Computed values

Q: What does r²SCAN give for BeZnTe2 (P3m1)?
A: The volume is 26 Å³/atom.